crystal & case & functional & remark & result \\
\hline
clean TiN(100) & reaction Ru(EtCp)(dmpd) → Ru(dmpd)* + EtCp* (Ru(EtCp)(dmpd) = (2,4-dimethylpentadienyl)(ethylcyclopentadienyl)ruthenium) at a full inhibitor layer of butanethiol (bound by BuSH → C4H9S* + ½ H2; 5.6 per nm²), 1.78 nm² supercell, gas pressure 10 Pa & transition-state theory on r2SCAN+rVV10 & not checked against measurements; a structure isn't fully relaxed; a surface atom is drawn up, over an unknown barrier; from a constrained structure, not a true saddle; its electronic state is in doubt; the final products' energy is unknown; the inhibitors move aside, over an unknown barrier; the reference layer relaxed to a lower form; with estimated vibrations & log10(net TOF / s⁻¹) at 150 °C, without competing reactions -88.7; log10(net TOF / s⁻¹) at 250 °C, without competing reactions -72.0; log10(net TOF / s⁻¹) at 350 °C, without competing reactions -60.6 \\
bare (0001) face of ruthenium & reaction TiCl4 → TiCl3* + Cl*, 1.01 nm² supercell, gas pressure 10 Pa & transition-state theory on optB88-vdW//r2SCAN+rVV10 & r2SCAN+rVV10 missed its lab check on sticking probabilities; a higher saddle may lie on the way; other bonds change too; the product can fall back, so it assumes a further step that takes 1 s & log10(net TOF / s⁻¹) at 150 °C, without competing reactions 1.1; log10(net TOF / s⁻¹) at 250 °C, without competing reactions 1.0; log10(net TOF / s⁻¹) at 350 °C, without competing reactions 0.9; log10(net TOF / s⁻¹) at 450 °C, without competing reactions 0.9 \\
amorphous SiO2 with 4.1 OH per nm² & reaction O-H* + MoOCl4 → O-MoOCl3* + HCl, 1.45 nm² cell, gas at 10 Pa & transition-state theory on optB88-vdW//r2SCAN+rVV10 & r2SCAN+rVV10 missed its lab check on sticking probabilities; one patch of a glass that a learned potential made; the slab has a lower form & log10(net TOF / s⁻¹) at 150 °C, without competing reactions 3.7; log10(net TOF / s⁻¹) at 250 °C, without competing reactions 3.1; log10(net TOF / s⁻¹) at 350 °C, without competing reactions 2.5; log10(net TOF / s⁻¹) at 450 °C, without competing reactions 2.0 \\
a-Al$_{2}$O$_{3}$ (7.2 OH/nm²) & reaction O-H* + SiH3Cl → O-SiH3* + HCl, 1.11 nm² supercell, gas pressure 10 Pa & transition-state theory on optB88-vdW//r2SCAN+rVV10 & r2SCAN+rVV10 missed its lab check on sticking probabilities; a higher saddle may lie on the way; includes a surface proton's move; one patch of a glass that a learned potential made; other bonds change too; the saddle may be that of another motion; the slab has a lower form & log10(net TOF / s⁻¹) at 150 °C, without competing reactions 2.0; log10(net TOF / s⁻¹) at 250 °C, without competing reactions 1.5; log10(net TOF / s⁻¹) at 350 °C, without competing reactions 1.3; log10(net TOF / s⁻¹) at 450 °C, without competing reactions 1.1 \\
a-HfO$_{2}$ (6.7 OH/nm²) & reaction C4H10N* + H2O → BuNH2 + OH* at a full inhibitor layer of butylamine (bound by BuNH2 + OH* → C4H10N* + H2O; 4.2 per nm²), 1.19 nm² supercell, gas pressure 10 Pa & transition-state theory on HSE06-D3(BJ)//r2SCAN+rVV10 & r2SCAN+rVV10 missed its lab check on layers' densities and losses; a higher saddle may lie on the way; a lower path may exist; an unconfirmed saddle; one patch of a glass that a learned potential made; with estimated vibrations & log10(net TOF / s⁻¹) at 150 °C, without competing reactions -0.9; log10(net TOF / s⁻¹) at 250 °C, without competing reactions -0.1; log10(net TOF / s⁻¹) at 350 °C, without competing reactions 0.4; log10(net TOF / s⁻¹) at 450 °C, without competing reactions 0.9 \\
bare (111) face of copper & reaction Ru(tmm)(CO)3 → Ru(CO)3* + tmm* (Ru(tmm)(CO)3 = tricarbonyl(trimethylenemethane)ruthenium) at a full inhibitor layer of aniline (bound by aniline → C6H6N* + ½ H2; 5.4 per nm²), 1.48 nm² supercell, gas pressure 10 Pa & transition-state theory on r2SCAN+rVV10 & not checked against measurements; a structure isn't fully relaxed; a surface atom is drawn up, over an unknown barrier; from a constrained structure, not a true saddle; its electronic state is in doubt; the final products' energy is unknown; with estimated vibrations & log10(net TOF / s⁻¹) at 150 °C, without competing reactions -39.9; log10(net TOF / s⁻¹) at 250 °C, without competing reactions -32.3; log10(net TOF / s⁻¹) at 350 °C, without competing reactions -27.2 \\
bare (110) face of tungsten & reaction Mo(CO)6 → Mo(CO)5* + CO* at a full inhibitor layer of octylphosphonic acid (bound by OctPO3H2 → PC8H18O3* + ½ H2; 5.4 per nm²), less one molecule per cell,, 1.48 nm² supercell, gas pressure 10 Pa & transition-state theory on rev-vdW-DF2//r2SCAN+rVV10 & not checked against measurements; from a constrained structure, not a true saddle; the final products' energy is unknown; the inhibitors move aside, over an unknown barrier; the reference layer relaxed to a lower form; the top may be a constrained point on the way into the layer; with estimated vibrations & log10(net TOF / s⁻¹) at 150 °C, without competing reactions -47.1; log10(net TOF / s⁻¹) at 250 °C, without competing reactions -38.2; log10(net TOF / s⁻¹) at 350 °C, without competing reactions -32.2 \\
amorphous WO3 with 4.1 OH per nm² (a model of tungsten's native oxide) & reaction MoCl5 → MoCl4* + Cl* at a full inhibitor layer of (dimethylamino)trimethylsilane (bound by SiMe3(NMe2) + H* → SiC3H9* + C2H7N; 2.7 per nm²), 1.46 nm² cell, gas at 10 Pa & transition-state theory on rev-vdW-DF2//r2SCAN+rVV10 & not checked against measurements; a higher saddle may lie on the way; a surface atom is drawn up, over an unknown barrier; an unconfirmed saddle; one patch of a glass that a learned potential made; the product can fall back, so it assumes a further step that takes 1 s; with estimated vibrations & log10(net TOF / s⁻¹) at 250 °C, without competing reactions -12.7; log10(net TOF / s⁻¹) at 400 °C, without competing reactions -12.9; log10(net TOF / s⁻¹) at 550 °C, without competing reactions -13.0 \\